Computed values

r2SCAN+SOC run on monoclinic CaBaGeS4 (P21/m, monoclinic), V_Ca (q = 0) defect, 56-atom cell, from the pure elements (remark: doubtful: it includes the strain energy of another functional's geometry) finished: E_f = 7.45 eV
DFT (r2SCAN) run on trigonal In3Ni2 (P-3m1, trigonal), Ca_In defect (6-fold site), 1 in 18 finished: cell parameter a = 4.424 Å, unit-cell parameter c = 5.268 Å, mean dopant–neighbour distance over the 6 closest atoms = 2.765 Å, ΔV_atom/V_atom = 1.510 %
DFT (r2SCAN) run on TiPdZnAl (F-43m), (110) surface, 10.9 Å film finished: E_vac − EF = 4.49 eV
vdW-DF3-opt2 run on Mg3ZnO4 (P4/nmm), (100) surface, 4.5 Å film (remark: doubtful: it includes the strain energy of another functional's geometry) finished: γ_surf = 2.32 J m-2
SevenNet-l3i5 (machine-learned potential) run on orthorhombic Pd4Pt3Hf (010) (Immm, orthorhombic), 9.9 Å film finished: γ_surf = 1.55 J m-2
rev-vdW-DF2 run on orthorhombic Ga2IrLa5 (100) (Pbam, orthorhombic), 19.8 Å film finished: DOS within ~0.2 eV of EF = 1.072 states/eV per atom
DFT (LDA) run on K2HOBr (P21/m), (100) surface, 19.0 Å film finished: conduction band minimum below the vacuum level = 1.53 eV
DFT (r2SCAN) run on MgSn5Te6 (C2/m) finished: atomic volume = 31.5 Å³/atom
DFT (r2SCAN) run on orthorhombic NiIr2La2 (Immm, orthorhombic) finished: atomic volume = 21.0 Å³/atom
DFT-PBEsol run on cubic AgSrBaSb (F-43m, cubic), V_Ba (q = 0) defect, 32-atom cell, from the pure elements (remark: doubtful) finished: E_f = 2.60 eV
r2SCAN+rVV10 run on trigonal Ni3Sr2 (10-10) (P-3m1, trigonal), 3.5 Å film finished: γ_surf = 1.25 J m-2
HSE06+D3 run on La4PbGeI4 (C2/m) finished: atomic volume = 39.6 Å³/atom
GW (G0W0 from PBEsol) run on monoclinic Sn2Hf2S5Se3 (Pm, monoclinic), V_Se (q = 0) defect (site 1 of 3), 24-atom cell finished: computed widest DOS gap near the Fermi level EF = 1.241 eV, computed electronic gap between occupied and empty levels = 1.241 eV
DFT-PBEsol run on Pb3S2Br2, (001)-oriented film, about 8 Å thick (on the ordered crystal's own axes) finished: conduction band minimum below the vacuum level = 3.85 eV
HSE12s run on YInI6, neutral Y vacancy in a sheet, 32-atom cell finished: valence band maximum below the vacuum level = 6.98 eV
PET-OMat-S (machine-learned potential) run on hexagonal Al3RhLa3Ge2 (P-62m, hexagonal) finished: Voigt–Reuss–Hill shear modulus = 35.60 GPa, VRH-averaged elastic modulus E = 91.85 GPa, C11 = 91.91 GPa, C12 = 52.07 GPa, C13 = 61.40 GPa, C33 = 141.2 GPa
HISS run on orthorhombic LaGe5 (Immm, orthorhombic) finished: DOS within ~0.4 eV of EF = 0.328 states/eV per atom
r2SCAN+D3(BJ) run on tetragonal PbCsCl2Br (P4/mbm, tetragonal) (remark: doubtful: it includes the strain energy of another functional's geometry) finished: ΔEf = -1.77 eV atom⁻¹
HISS run on trigonal GaInSeTe (P3m1, trigonal), 2D form, 3 layers (remark: doubtful) finished: valence band maximum below the vacuum level = 6.01 eV
MS-B86bl run on trigonal BeSrAsH (P3m1, trigonal) finished: CBM effective mass = 0.56 mₑ
DFT-PBEsol run on Ta2Pt2AlIn (P-4m2) finished: Voigt–Reuss–Hill shear modulus = 78.16 GPa, VRH-averaged elastic modulus E = 205.2 GPa, ΔH_mix relative to TaPtAl (F-43m) and TaPtIn (F-43m) = 2.718 meV/atom, ν_VRH = 0.313, isotropic aggregate VP = 4.686 km s⁻¹, S-wave velocity of the polycrystalline material = 2.446 km s⁻¹
r2SCAN+D3(BJ) run on trigonal In2TeSe (P-3m1, trigonal), 2D form, 1 layer finished: directional harmonic mean hole mass ⟨1/mh*⟩⁻¹ = 0.239 mₑ
MACE-MPA-0 (machine-learned potential) run on tetragonal InMgCa (P4/nmm, tetragonal) finished: Voigt–Reuss–Hill shear modulus = 15.35 GPa, VRH-averaged elastic modulus E = 39.79 GPa, C11 = 40.51 GPa, C12 = 29.35 GPa, C13 = 24.51 GPa, C33 = 56.96 GPa
DFT (LDA) run on silicon(IV) sulfide, (010)-oriented film, about 12 Å thick, with O for the outermost S finished: computed Eg^dir = 3.035 eV